DFT results

formula & symmetry & system & method & remark & result \\
\hline
clean (001) surface of C54-phase TiSi$_2$ compared with an amorphous SiO$_2$ surface bearing 4.1 OH/nm² & - & initial uptake of MoCl5 after the inhibitor acetylacetone (enol) (100 Pa; a full layer wherever it stays), p$_{precursor}$ = 10 Pa & transition-state theory on rev-vdW-DF2//r²SCAN+rVV10 (no better than guessing on published processes) & this method missed its lab check on sticking probabilities; first steps on ideal surfaces, not a film's selectivity; one patch of a glass that a learned potential made; the limits are for a further step that takes 1 s or no time; the slab has a lower form; this approach missed its lab check on selectivity; uptake on SiO2 may be too low; uptake on TiSi2(001) may be too high & lower limit of log10 of the uptake rate on TiSi2(001) over that on SiO2 (400 °C) -1.0; lower limit of log10 of the uptake rate on TiSi2(001) over that on SiO2 (550 °C) -3.2; upper limit of log10 of the uptake rate on TiSi2(001) over that on SiO2 (400 °C) 2.5; upper limit of log10 of the uptake rate on TiSi2(001) over that on SiO2 (550 °C) 2.8 \\
tetragonal CuAl$_2$ & #140 & self-supporting film (orientation (110), thickness 1.98 nm), 19 atomic layers, Al termination top and bottom, bulk-truncated d$_{12}$(Al–Cu) = 0.77 Å & r²SCAN & not checked against measurements & excess energy over the bulk crystal (0 K, surplus atoms referred to Cu metal) 0.094 eV/atom; excess energy per nominal surface area (0 K, surplus atoms referred to Cu metal) 1.04 J/m² \\
OH-terminated amorphous Al$_2$O$_3$ (7.2 OH nm⁻²) & - & Si atom (bonded to 3 Cl and Si) of intact adsorbed Si2Cl6, adsorbed at an areal density of 0.90/nm² & HSE06 ΔSCF on r²SCAN+rVV10 geometries & not checked against measurements; one small patch, and a learned potential made the glass; the surface is metastable, as it has a lower form; a bond of the surface opens & core-level Si 2p3/2 binding-energy shift (relative to Si bonded to 3 Cl and Si in gaseous Si2Cl6) -1.57 eV \\
EtCOOH adsorbed on bare NiSi(010), in the setting Pnma, whose b is the shortest axis & - & coverage 0.89 per nm², reacted: split into C3H5O (on Ni and Si) and OH (on Si), 1 C-O bond opened & rev-vdW-DF2 & not checked against measurements; the thin slab distorts; the surface is metastable, as it has a lower form; other products may be lower & reactive adsorption energy from the gas (negative if exothermic) -2.57 eV \\
amorphous Ta$_2$O$_5$ with one added Cu atom & - & defect charge +1, ensemble average over cells & r²SCAN & a learned potential made the glass & Bader charge of Cu (at the start of migration) 0.81 e; net spin moment (at the start of migration) 0 μB; distance from Cu to its nearest atom (at the start of migration) 1.88 Å; strain energy of the glass (at the start of migration) 0.56 eV \\
amorphous 1:2:1 indium-gallium-zinc oxide & - & O atom (bonded to 1 Ga and 2 Zn; 3.55 Å from the defect) at interstitial H (charge +1; as a hydroxyl; nearest metals Zn at 2.4 Å, In at 2.6 Å, In at 2.6 Å, Ga at 2.9 Å and Ga at 3.0 Å) & HSE06 on r²SCAN geometries & such values missed their lab check; a learned potential made the glass & quadrupole coupling C_Q of ¹⁷O 5.35 MHz \\
gaseous Zn(OH)(iPr-amd) & - & name: (N,N'-diisopropylacetamidinato)(hydroxo)zinc & binary-encounter-Bethe (BEB) theory on Hartree-Fock orbitals with an ωB97M-V threshold & not checked against measurements & total electron-impact ionization cross section at 8 eV 0.0680 Å²; total electron-impact ionization cross section at 10 eV 0.462 Å²; total electron-impact ionization cross section at 12 eV 0.929 Å²; total electron-impact ionization cross section at 15 eV 2.83 Å²; total electron-impact ionization cross section at 20 eV 8.36 Å²; total electron-impact ionization cross section at 30 eV 17.2 Å² \\
adsorbed NH$_3$ on rutile TiO$_2$(110) after chlorination to 2.6 terminal plus 2.6 bridging Cl per nm² & - & adsorbed as the whole molecule, 0.87 per square nanometre & r²SCAN+rVV10 & - & shortest bond from adsorbate N to surface Ti 2.20 Å; shortest hydrogen bond (N-H···Cl, from the adsorbate's H to the acceptor) 2.33 Å; largest change in N-H bond length on adsorption 0.008 Å \\
amorphous In-Ga-Zn oxide (In:Ga:Zn = 1:1:4) & - & O atom (bonded to 1 In, 1 Ga and 1 Zn; 3.37 Å from the defect) at an O vacancy (charge +2; the missing O was bonded to 1 Ga and 3 Zn; nearest metals Zn at 1.8 Å, Zn at 2.3 Å, Zn at 2.3 Å, Ga at 2.3 Å and Ga at 3.2 Å) & HSE06 on r²SCAN geometries & such values missed their lab check; a learned potential made the glass; includes a lasting rearrangement of the glass & quadrupole coupling C_Q of ¹⁷O -3.35 MHz \\
amorphous InGaZnO4 of low density (5.53 g/cm³) & - & O atom (bonded to 2 In and 2 Zn at 1.99 to 2.13 Å), defect-free, quenched sample 1 & LAK on r²SCAN geometries & such values missed their lab check; a learned potential made the glass & quadrupole coupling C_Q of ¹⁷O 2.34 MHz \\
the gas-phase dissociative ionization e⁻ + Nb(NtBu)Br → NbBr + NtBu⁺ (rearranged) + 2 e⁻ & - & - & ωB97M-V//ωB97X-D3(BJ) & not checked against measurements & thermochemical threshold energy at 0 K 11.31 eV \\
Ga$_2$O$_3$ in the amorphous state & - & Ga atom (neighbours O at 1.83, 1.88 and 1.88 Å; H at 1.52 Å; nearest metal Ga at 3.03 Å; 1.52 Å from the defect) at interstitial H (charge -1; as H on metal; nearest metals Ga at 1.5 Å, Ga at 2.9 Å, Ga at 2.9 Å, Ga at 3.0 Å and Ga at 3.0 Å) & r²SCAN & such values missed their lab check; a learned potential made the glass; usually not the lowest form at this charge; includes a lasting rearrangement of the glass & quadrupole coupling C_Q of ⁷¹Ga -28.9 MHz; field-gradient asymmetry η 0.08 \\